Calculated properties

compound & space group & system & method & average volume per atom [Å³ per atom] \\
\hline
Ta4Nb4InSe3 & P4mm & - & optB88-vdW & 19.1 \\
CuTi32N16 & P-4m2 & no spin & r2SCAN & 12.6 \\
tetragonal K$_3$AuO$_2$ & P4$_1$2$_1$2 & - & r2SCAN & 21.3 \\
monoclinic Ni$_2$Mn$_5$O$_{12}$ & P2/m & - & r2SCAN+U & 10.8 \\
Mg2Al2Se5 & C2 & - & r2SCAN+rVV10 & 25.4 \\
CaCdO2 & Fd-3m & - & HSE06 & 13.3 \\
hexagonal KGaMo$_3$O$_8$ & P6$_3$mc & - & r2SCAN & 15.2 \\
monoclinic ZnInO(PO$_4$) & C2/c & - & r2SCAN+rVV10 & 11.9 \\
tetragonal NiZnGa & P4/nmm & - & r2SCAN & 12.8 \\
hexagonal Re$_2$N & P6$_3$/mmc & spin-restricted & r2SCAN & 11.4 \\
Tl2Ru2O7 & Fd-3m & - & r2SCAN & 12.1 \\
HfTi2O6 & Fddd & - & r2SCAN & 12.3 \\
KNa2BiO4 & P2/c & - & r2SCAN+rVV10 & 14.0 \\
tetragonal LaPd$_6$Sn & P4/mmm & - & r2SCAN & 17.3 \\
hexagonal GeSi$_7$ & P6$_3$mc & - & r2SCAN & 20.4 \\
orthorhombic BiBeSiBO$_6$ & Pca2$_1$ & - & r2SCAN+rVV10 & 10.1 \\